DFT results

formula & symmetry & case & functional & remark & result \\
\hline
Zr$_2$CuZn$_6$ & - & (0001) thin film, thickness ≈ 11 Å, indices referred to the ordered cell, Hg substituted for the outermost Zn & PBEsol & - & electron work function 4.61 eV \\
Pd2CuIn & I4/mmm & (100) surface, 10.1 Å film & vdW-DF3-opt1 & - & calculated bandgap energy 0.00 eV \\
CaY$_5$Ru$_4$ & P4/mmm & - & PBEsol & - & volume 22.1 Å³ per atom \\
B-ditantalum pentoxide & - & point defect Ce$_{\mathrm{Ta}}$, 1/12 substitution & PBEsol & - & unit cell dimension a 12.98 Å; b-axis length 4.879 Å; c-axis length 5.595 Å; average bond length at the dopant site (6 nearest neighbors) 2.222 Å; per-atom volume change ΔV/V$_0$ 2.542 % \\
Li5ReN4 & Pmmn & (010) surface, 10.0 Å film & MS-PBEl & - & E$_{vac}$ − E$_{CBM}$ 1.27 eV \\
Ni3Cu7 & C2/m & - & EAM (force field) & - & volume 11.7 Å³ per atom \\
Cu$_3$Sn & I4/mmm & point defect V$_{\mathrm{Sn}}^{×}$, supercell of 32 atoms & HISS & doubtful & density of states within about 0.4 eV of the Fermi energy 0.162 states/eV per atom \\
NKN (KNaNb$_2$O$_6$) & P4/mmm & - & LDA & - & calculated bandgap energy 1.55 eV \\
magnesium molybdate (MgMoO$_4$) & C2/c & 2D form, thickness 1 layer & LDA & - & E$_{vac}$ − E$_{CBM}$ 4.83 eV \\
HfNb2Ge & - & (001) film, about 8 Å thick (on the ordered crystal's own axes), with Ta for the outermost Nb & HSE12s & - & calculated bandgap energy 0.00 eV \\
Sc$_2$Co$_3$Cu$_2$Au$_2$ & Fmm2 & - & r2SCAN & - & D$_{calc}$ 9.984 g/cm³; average distance from each atom to its closest neighbor 2.543 Å; unit cell dimension a 4.781 Å; b-axis length 13.11 Å; c-axis length 8.363 Å; Cu–neighbour distance averaged over the 13 closest atoms 2.827 Å \\
Sr$_2$Pd$_2$Ag(100) surface & P4/mbm & 7.4 Å thick film & LDA & doubtful & density of states within about 0.2 eV of the Fermi energy 0.367 states/eV per atom \\